Computed values

titanium disilicide [Cmcm], Ta diffusing interstitially, axes a < c < b by DFT (r2SCAN) (remark: not checked against measurements) -> Em in the (010) plane 1.90 eV, migration barrier in all three dimensions 3.29 eV, highest saddle-point energy along the Ta diffusion path relative to bulk Ta 6.61 eV, energy of the true interstitial relative to the lowest-energy configuration, in which it occupies a host site 0.70 eV, migration barrier for purely interstitial diffusion, without occupying a host lattice site 1.20 eV
rutile germania [P4_2/mnm], Zn(Ge), charge -1, spin 1/2, about D2h symmetry by hybrid DFT (HSE06) -> net spin magnetization summed over all Ge sites -0.02 electrons, net spin magnetization summed over all O sites 0.83 electrons, net spin magnetization summed over all Zn sites 0.19 electrons
amorphous In-Zn-O with In:Zn = 1:2, O atom (bonded to 1 In and 2 Zn at 1.88 to 2.07 Å), defect-free, quenched sample 6 by HSE06 on r2SCAN geometries (remark: such values missed their lab check; a learned potential made the glass) -> C_Q(¹⁷O) 4.18 MHz
titanium trialuminide [I4/mmm], vacancy-assisted Cd migration, on Al's site, paired with a vacancy of Al by PBEsol on r2SCAN geometries (remark: not checked against measurements; an upper bound; activation energies built on it missed their lab check) -> Em in the (001) plane 0.91 eV, upper bound on the 3D migration barrier 1.51 eV, maximum saddle-point energy of the dopant-moving jumps, with the lowest dopant–vacancy pair as zero 0.85 eV
SiH3 adsorbed on Si-terminated CoSi2(111) precovered with 0.7 iPr-dad per nm², 1.49 nm² cell, iPr-dad: 1,4-diisopropyl-1,4-diazabutadiene by rev-vdW-DF2 (remark: this method missed its lab check on clean surfaces) -> reaction energy of formation from gaseous SiH4 and gaseous H2 -0.98 eV
low-density a-InGaZnO4 (ρ = 5.53 g/cm³), H atom (neighbours In at 1.68 Å (which has 3 O); nearest O at 2.36 and 2.58 Å) at an O vacancy with one H 2.4 Å away (charge 0; as H on metal; the missing O was bonded to 2 In and 1 Zn; the metals nearest to the vacant site are In at 1.9 Å, In at 2.3 Å, Zn at 2.4 Å, In at 3.2 Å and Zn at 3.3 Å) by HSE06 on r2SCAN geometries (remark: a learned potential made the glass; this form is never the stable one in HSE06) -> site-projected s spin magnetisation (PAW sphere) 0.016 electrons
α-cristobalite SiO2(101) slab with single (Q3) silanols at a coverage of 4.9 nm⁻², B atom (in BBr2; bonded to 2 Br, and to O of the surface) of the adsorbed product of the step O-H* + BBr3 → O-BBr2* + HBr, coverage 0.61 per nm² by r2SCAN on r2SCAN+rVV10 geometries (remark: the product may have lower forms) -> Bader effective charge of boron in the ground state 1.98 e, B Bader charge (core-hole state, incl. hole charge) 0.86 e, Bader electron gain ΔN of the adsorbate in response to core ionization (overestimates the transferred charge) 0.45
boron nitride [F-43m], Si(B), charge 0, spin 1/2, about C3v symmetry, nucleus: Si with 4 N at 1.68 to 1.69 Å, part of the defect and with the most spin by r2SCAN on HSE06 geometries (remark: this charge is never the stable one; the cell is far too small for this state; the isotropic part lacks core polarization) -> Fermi-contact hyperfine coupling a for silicon-29 -9.87 MHz, anisotropic part b of the silicon-29 hyperfine interaction (where A∥ = a + 2b) -4.40 MHz
amorphous In-Zn-O with In:Zn = 1:1, In atom (bonded to 4 O; to 5 O without the defect; 2.40 Å from the defect) at an O vacancy holding one H (charge -1; as H on metal; the missing O was bonded to 1 In and 2 Zn; nearest metals Zn at 1.8 Å, In at 2.4 Å, Zn at 2.4 Å, In at 3.4 Å and Zn at 3.7 Å) by HSE06 on r2SCAN geometries (remark: such values missed their lab check, which had only other elements; a learned potential made the glass; it may ionize in a larger cell; metals trap two of the electrons, and in HSE06 such forms are almost never as stable as charge +1) -> nuclear quadrupole interaction constant C_Q(¹¹⁵In) 325 MHz
magnesia, H(i), net spin 1 μB at charge 0 and 0 μB at charge -1 by HISS (remark: one charge is never the lowest (negative U); such barriers missed their lab check, and real ones can be far lower) -> classical barrier for electron capture at charge state 0 (configuration-coordinate diagram) 0.06 eV, Marcus barrier for electron capture in charge state 0 0.09 eV, classical barrier for hole capture at charge state -1 (configuration-coordinate diagram) 1.34 eV, Marcus activation energy for hole capture by the defect in charge state -1 0.75 eV
bare TiO2(110) in the rutile structure, ordered monolayer of the thiol C6H6S (R-SH → RS* + H*, R = phenyl, H* on a surface anion) by BEEF-vdW on rev-vdW-DF2 geometries (remark: this kind of calculation missed its lab check; sensitive to the slab's thickness; at one density or more, not every molecule is bonded to the surface; at one density or more, protons moved, so the layer isn't quite the equation's product) -> surface coverage that minimizes the energy per molecule (out of 2.61, 3.49 and 5.23) 2.61 molecules/nm²
AlMe2(OiPr) adsorbed on bare monoclinic HfO2(001), coverage 0.95 per nm², intact by ωB97M-V//r2SCAN+rVV10 (remark: not checked against measurements; counts from the monomer, though the vapour can be largely dimers; the surface is metastable, as it has a lower form; at best metastable, as a reacted form is lower in r2SCAN+rVV10; a bond of the surface opens) -> adsorption energy, defined as E(adsorbate/surface) − E(surface) − E(free adsorbate) -4.27 eV
AlN(0001) with 0.75 F per top-layer Al atom, surface Al atom (bonded to 3 N, and to C of the adsorbate; 1.9 Å below the adsorbate-free surface's top heavy atom) beside intact adsorbed SiMe3(NMe2), coverage 1.00 per nm² by PBEsol ΔSCF on r2SCAN+rVV10 geometries (remark: its lab check passed, but had no case like this; the slab has an unscreened polarization field; the slab's own field lowers the top's lines by roughly 0.55 eV against the substrate's; its calibration, in a metal, may not carry over; a bond of the surface opens) -> EB(Al 2p3/2) (adsorbate-free surface E_vac = 0, calibrated to one experimental line) 80.16 eV
CHCCHO* → CHCCO* + H* on Rh(100) by RPBE//rev-vdW-DF2 (remark: not checked against measurements) -> ΔE of reaction with adsorbates at infinite separation -0.28 eV
amorphous Ga2O3, O atom (neighbours Ga at 1.87 Å (which has 3 O), Ga at 1.95 Å (5 O), Ga at 1.95 Å (4 O); 1.91 Å from the defect) at an O vacancy with one H 3.0 Å away (charge 0; as H on metal; the missing O was bonded to 3 Ga; the metals nearest to the vacant site are Ga at 1.2 Å, Ga at 1.8 Å, Ga at 2.5 Å, Ga at 3.1 Å and Ga at 3.2 Å) by DFT (r2SCAN) (remark: not checked against measurements; a learned potential made the glass; this form is never the stable one in HSE06) -> isotropic ¹⁷O hyperfine constant a_iso -35.6 MHz, ¹⁷O hyperfine principal value (smallest in magnitude) -20.2 MHz, intermediate-magnitude principal value of the ¹⁷O hyperfine tensor -20.5 MHz, principal value of A(¹⁷O) with the largest magnitude -66.1 MHz
transition state of the gas-phase silylation Ir(cod)Cp + SiH4 → Ir(SiH3)(cod) + CpH, singlet path, step 2 of 2; cod: 1,5-cyclooctadiene by ωB97X-D3(BJ) -> modulus of the imaginary frequency ω‡ 748 1/cm, Ir···H separation in the additional bonding contact between the reactants 1.71 angstrom, MBO(Ir–H) for the additional bond between reactants 1 and 2 0.49, total Hirshfeld charge of the reactant 1 fragment 0.15 e
rhodium silicide [Pnma], Ca(Rh) by DFT (r2SCAN) (remark: not checked against measurements) -> heat of solution of calcium (references: bulk Ca and bulk Rh) 3.61 eV
pristine (0001) facet of α-phase Al2O3, Cl atom (in BCl2; bonded to B, and to Al of the surface) of the adsorbed product of the step BCl3 → BCl2* + Cl*, coverage 0.73 per nm² by PBEsol ΔSCF on r2SCAN+rVV10 geometries (remark: its lab check passed, but had no case like this; the product may have lower forms) -> EB(Cl 2p3/2) (adsorbate-free surface E_vac = 0, calibrated to one experimental line) 206.93 eV
single Pt adatom on 2 ML pseudomorphic Ag/Pt(111) by DFT-PBEsol (remark: the added element's arrangement is assumed) -> nearest-neighbour distance to Ag at the preferred adsorption site 2.59 angstrom, Δz from the clean surface's topmost atom, at the most stable binding site 1.96 angstrom, Bader partial charge at the energetically preferred site -0.34 e, magnitude of the Hirshfeld atomic spin population N↑ − N↓ of the adatom at the minimum-energy site 0.00 μB, E_hcp − E_fcc 0.041 eV
aluminum arsenide, C(As)–Si(Al) pair, charge 0, C3v symmetry, local vibrational mode: the 3rd highest of 5 found about its light atoms, mostly of atoms other than the defect's Si and C, 2-fold degenerate, in a phonon gap by DFT (r2SCAN) (remark: further local modes may be missing) -> proportion of the vibrational mode's kinetic energy carried by an Al neighbour 2.09 Å away from the C of the defect (greatest share of 3 such neighbours) 0.23, fraction of the mode's kinetic energy on an Al atom 2.09 Å from the defect's C (2nd largest fraction among 3 such atoms) 0.23, KE(Al)/KE(mode) for Al at 2.09 Å from defect C (3rd highest ratio of 3 such atoms) 0.23, normalised kinetic energy distribution (KED) weight of the As atom contributing more to the mode out of 2 nearby 0.04, fraction of the mode's kinetic energy on a nearby As atom (smaller contribution of 2 such atoms) 0.04, KE(defect Si)/KE(mode) 0.03
bare Co(0001), surface Co atom (bonded to 9 Co, and to Cl and Sn of the adsorbate; 0.1 Å above the adsorbate-free surface's top heavy atom) beside reacted SnCl4 (split into Sn (on Co) and 4 × Cl (on Co)), coverage 1.19 per nm² by RPBE ΔSCF on r2SCAN+rVV10 geometries (remark: its lab check passed, but had no case like this; other products may be lower; about the mean of a spin-split line) -> Co 2p3/2 chemical shift referenced to the substrate's own Co 2p3/2 line -0.21 eV
germanium, B(Ge)–Sb(Ge) pair, at the measured lattice, charge 0, atom: Ge with 3 Ge at 2.44 to 2.46 Å and 1 Sb at 2.65 Å, 2.6 Å from the defect by r2SCAN ΔSCF (remark: such values missed their lab check; one k-point can split like atoms by about 0.3 eV) -> ΔBE(Ge 2p) vs. defect-free bulk 0.18 eV, initial-state contribution to the Ge 2p core-level shift relative to the perfect crystal 0.20 eV, final-state term of the Ge 2p CLS (referenced to the defect-free bulk) -0.02 eV
elemental silver [Fm-3m], in shear on (111) along [1-10], other stresses relaxed by RPBE (remark: not checked against measurements; so low a stress is rough, and there may be a later peak) -> shear strain (engineering) at peak stress 12.2 %
gallium(III) arsenide, Cu(Ga)–Si(Ga) pair, charge -1 by DFT (r2SCAN) -> net atomic charge from Bader analysis for one As atom 1.3 Å from the center of the defect -0.66 e, average Bader charge of 2 As atoms 3.1 Å from the defect center (lower-valued of 2 types at that distance) -0.75 e, average Bader charge of 2 As atoms 3.1 Å from the defect center (higher-valued of 2 types at that distance) -0.59 e, avg. Bader charge (2 Ga sites, 3.4 Å from defect center) 0.66 e, avg. Bader charge (2 Ga sites, 3.5 Å from defect center) 0.65 e, net atomic charge from Bader analysis for one As atom 4.1 Å from the center of the defect -0.58 e